r²SCAN+rVV10 predicts that orthorhombic Ba4In2O7 (barium indium oxide) in Cmcm has an electron effective mass along the c axis of 0.41 m0, an effective electron mass in the a direction of 0.41 m0 and an electron effective mass along [010] of 0.65 m0.